Computed values

DFT-LDA predicts that TiAuAl (P63/mmc) has a density of states within about 0.2 eV of the Fermi level of 0.947 states/eV per atom.